Simulation summary

1. Ru(0001) (bare) versus SiOCH, represented by methylated amorphous SiO2 with 2.8 Si–CH3 and 1.4 OH per nm², initial uptake of RuO4 after the inhibitor 3-hexyne (100 Pa; a full layer wherever it stays), precursor at 10 Pa: transition-state theory on optB88-vdW//r2SCAN+rVV10 (no better than guessing on published processes) (remark: r2SCAN+rVV10 missed its lab check on sticking probabilities; first steps on ideal surfaces, not a film's selectivity; one patch of a glass that a learned potential made; the slab may have a lower form; this approach missed its lab check on selectivity; uptake on Ru(0001) is rough; uptake on SiOCH may be too low) log10 of the uptake rate on Ru(0001) over that on SiOCH (150 °C) 12.0, log10 of the uptake rate on Ru(0001) over that on SiOCH (250 °C) 10.5, log10 of the uptake rate on Ru(0001) over that on SiOCH (350 °C) 9.5